Calculated properties

Crystal & Symmetry & System & Functional & Remark & Result \\
\hline
manganese thiophosphate (MnPS$_3$) & C2/m, no. 12 & neutral antisite S on the P sublattice, 30-atom cell & DFT-LDA & - & net magnetic moment of the simulation cell (spin only) 1 μ_B; largest atomic spin magnetic moment 4.493 μ_B \\
beta-trisilicon tetranitride & - & O substituting for N (site 2 of 2), 1 in 16 & PBE+D3(BJ) & doubtful & net magnetic moment of the simulation cell (spin only) 0.111 μ_B; largest atomic spin magnetic moment 0.006 μ_B \\
M'-yttrium orthotantalate & - & N substituting for O (4-fold site), 1 in 16 & WC & - & net magnetic moment of the simulation cell (spin only) 1 μ_B; largest atomic spin magnetic moment 0.524 μ_B \\
iron diarsenide (FeAs$_2$) & Pnnm, no. 58 & Rh substituting for Fe, 1 in 8 & DFT-LDA & doubtful: the moment doesn't fit the electron count, so bands are partly filled on this k-mesh & net magnetic moment of the simulation cell (spin only) 0.834 μ_B; largest atomic spin magnetic moment 0.234 μ_B \\
Al$_2$InP$_2$As & P3m1, no. 156 & Se substituting for P (next to 1 Al and 3 In), 1 in 8 & PW91 & doubtful & net magnetic moment of the simulation cell (spin only) 0.414 μ_B; largest atomic spin magnetic moment 0.011 μ_B \\
anatase-type ZrO2 & I41/amd & P substituting for O, 1 in 20 & DFT (r2SCAN) & - & net magnetic moment of the simulation cell (spin only) 1 μ_B; largest atomic spin magnetic moment 0.402 μ_B \\
α-quartz silicon dioxide & - & N substituting for O, 16.7% N & DFT-LDA & - & net magnetic moment of the simulation cell (spin only) 1 μ_B; largest atomic spin magnetic moment 0.283 μ_B \\
KAgGeF6 & F-43m & In substituting for Ge, 1 in 4 & DFT (PBEsol) & - & net magnetic moment of the simulation cell (spin only) 0.999 μ_B; largest atomic spin magnetic moment 0.225 μ_B \\
low kalsilite (AlKSiO$_4$) & - & N substituting for O (2-fold site), 4.17% N & DFT (PBE) & - & net magnetic moment of the simulation cell (spin only) 1 μ_B; largest atomic spin magnetic moment 0.777 μ_B \\
FeKRb$_2$F$_6$ & Fm$\bar{3}$m, no. 225 & Ba substituting for K, 1 in 4 & DFT (PBEsol) & - & net magnetic moment of the simulation cell (spin only) 19 μ_B; largest atomic spin magnetic moment 3.797 μ_B \\
double perovskite barium zinc tungstate & - & neutral antisite W on the Zn sublattice, 40-atom cell & DFT (r2SCAN) & - & net magnetic moment of the simulation cell (spin only) 1.998 μ_B \\
In$_4$PAs$_2$Sb & R3m, no. 160 & Si substituting for Sb, 1 in 4 & DFT (PBE) & doubtful: the moment doesn't fit the electron count, so bands are partly filled on this k-mesh & net magnetic moment of the simulation cell (spin only) 0.630 μ_B; largest atomic spin magnetic moment 0.053 μ_B \\
In2GaAlO6 & P-6m2 & Mg substituting for In, 16.7% Mg & DFT (PBEsol) & doubtful & net magnetic moment of the simulation cell (spin only) 0.126 μ_B; largest atomic spin magnetic moment 0.027 μ_B \\
SnSi$_{13}$ & R3, no. 146 & neutral Si vacancy (site 1 of 5), 42-atom cell & mBJ & doubtful & net magnetic moment of the simulation cell (spin only) 0.500 μ_B; largest atomic spin magnetic moment 0.035 μ_B \\
bismuth oxyselenide (Bi$_2$O$_2$Se) & I4/mmm, no. 139 & neutral antisite Se on the Bi sublattice, 25-atom cell & DFT (PBEsol) & doubtful: the moment doesn't fit the electron count, so bands are partly filled on this k-mesh & net magnetic moment of the simulation cell (spin only) 0.501 μ_B; largest atomic spin magnetic moment 0.148 μ_B \\
4H-GeC & P63mc & neutral C vacancy (site 2 of 2), under -2% of biaxial strain in the (0001) plane, 32-atom cell & DFT (PBEsol) & doubtful & net magnetic moment of the simulation cell (spin only) 0.438 μ_B; largest atomic spin magnetic moment 0.064 μ_B \\